{"formula": "low-density amorphous InGaZnO4 (5.53 g/cm³)", "case": "O atom (bonded to 2 Ga and 2 Zn; to 2 Ga and 1 Zn without the defect; 3.15 Å from the defect) at interstitial H (charge +1; as a hydroxyl; nearest metals Zn at 2.5 Å, Ga at 2.5 Å, Zn at 2.5 Å, Ga at 2.7 Å and Zn at 3.0 Å)", "xc": "LAK on r²SCAN geometries", "remark": "such values missed their lab check; a learned potential made the glass; the sign means little, as η is near 1", "quadrupole coupling C_Q of ¹⁷O [MHz]": 3.99}